First-principles data

| Crystal | Symmetry | Theory | Result |
|---|---|---|---|
| tetragonal Ta2NbPt | P42/mmc, No. 131 | r²SCAN | main component Vzz of the EFG tensor at Ta 7.94 ×10²¹ V/m²; EFG asymmetry parameter η at the Ta site 0.86; magnitude of CQ(Ta) 609 MHz; Ta NQR frequency ν_NQR (highest line) 120 MHz; main component Vzz of the EFG tensor at Nb 9.68 ×10²¹ V/m²; EFG asymmetry parameter η at the Nb site 0.00 |
| trigonal YOF | - | r²SCAN | main component Vzz of the EFG tensor at F 1.09 ×10²¹ V/m²; EFG asymmetry parameter η at the F site 0.00 |
| monoclinic Na3YSc2Se6 | C2/m, No. 12 | r²SCAN | main component Vzz of the EFG tensor at Y 1.18 ×10²¹ V/m²; EFG asymmetry parameter η at the Y site 0.12; main component Vzz of the EFG tensor at Sc -0.043 ×10²¹ V/m²; EFG asymmetry parameter η at the Sc site 0.32; magnitude of CQ(Sc) 0.228 MHz; Sc NQR frequency ν_NQR (highest line) 0.048 MHz |
| FrAs4O6Cl | P6/mmm | r2SCAN+rVV10 | main component Vzz of the EFG tensor at O 10.2 ×10²¹ V/m²; EFG asymmetry parameter η at the O site 0.90; magnitude of CQ(O) 6.30 MHz; O NQR frequency ν_NQR (highest line) 1.69 MHz; main component Vzz of the EFG tensor at Cl 0.026 ×10²¹ V/m²; EFG asymmetry parameter η at the Cl site 0.00 |
| rhombohedral Y3BiO6 | R-3, No. 148 | r²SCAN | main component Vzz of the EFG tensor at Y -7.58 ×10²¹ V/m²; EFG asymmetry parameter η at the Y site 0.73 |
| orthorhombic Y2CuSi3 | Imm2, No. 44 | r²SCAN | main component Vzz of the EFG tensor at Cu -1.12 ×10²¹ V/m²; EFG asymmetry parameter η at the Cu site 0.25; magnitude of CQ(Cu) 5.98 MHz; Cu NQR frequency ν_NQR (highest line) 3.02 MHz |
| monoclinic Sr2(CN2)ICl | Cm, No. 8 | r²SCAN | main component Vzz of the EFG tensor at C -4.23 ×10²¹ V/m²; EFG asymmetry parameter η at the C site 0.04; main component Vzz of the EFG tensor at I -6.28 ×10²¹ V/m²; EFG asymmetry parameter η at the I site 0.37; magnitude of CQ(I) 104 MHz; I NQR frequency ν_NQR (highest line) 30.5 MHz |
| tetragonal TlNdMo2O8 | P4/nnc, No. 126 | r²SCAN | main component Vzz of the EFG tensor at O -2.43 ×10²¹ V/m²; EFG asymmetry parameter η at the O site 0.94; magnitude of CQ(O) 1.51 MHz; O NQR frequency ν_NQR (highest line) 0.402 MHz |